Calculated properties

The He_{i} defect in Ti6N7 (No. 148) was studied in r2SCAN meta-GGA, where its change of the cell's net moment with one He atom added equals 0.00 μB.